Task: estimate the r2SCAN with semicore states result for an O atom (bonded to 2 In and 1 Ga at 1.88 to 2.13 Å) in amorphous In-Ga-Zn oxide (In:Ga:Zn = 3:1:2) (defect-free, quenched sample 7) (remark: such values missed their lab check; a learned potential made the glass).
Answer: quadrupole coupling C_Q of ¹⁷O 3.31 MHz

Q: What does LAK on r2SCAN geometries give for an O atom (bonded to 2 In and 2 Zn; 2.74 Å from the defect) at an O vacancy (charge +2; the missing O was bonded to 2 In and 1 Zn; nearest metals In at 2.2 Å, Zn at 2.4 Å, In at 2.4 Å, In at 3.1 Å and Zn at 3.2 Å) in amorphous In-Ga-Zn oxide (In:Ga:Zn = 2:1:1) (remark: such values missed their lab check; a learned potential made the glass)?
A: The quadrupole coupling C_Q of ¹⁷O is -2.85 MHz.